First-principles data

According to rev-vdW-DF2, dissociation of adsorbed C2H2 into 2 adsorbed CH on Ru(0001) at an O precoverage of 3.9 nm⁻² (1.02 nm² cell) (remark: not checked against measurements) has a reaction energy with each species adsorbed separately of 0.04 eV.

According to rev-vdW-DF2//r2SCAN+rVV10, the reaction MoCl5 → MoCl4* + Cl* at a full inhibitor layer of 1-hexyne (bound by BuCCH → C6H9* + ½ H2; 5.9 per nm²), less one molecule per cell, on clean Mo(110) surface (1.54 nm² cell) (remark: not checked against measurements; other bonds change too; the inhibitors move aside, over an unknown barrier) has a reaction energy to the adsorbed products, relative to the separated reactants of -1.90 eV.